Calculated properties

formula  system  theory  density of states within about 0.2 eV of the Fermi level [states/eV per atom]  mean Fermi velocity [10⁵ m/s]  energy relative to the unstrained cell [meV/atom]  uniaxial stress, positive in tension [GPa]
1T-TaSe2  +2% [1-100] uniaxial strain, lateral dimensions fixed  HSE06+D3(BJ)  0.399  6.733  4.425  3.428